Compound; Symmetry; Method; Mean distance from the P site to its 2 nearest neighbours [Å]
InBNP; Cm, #8; PBE+D3(BJ); 1.790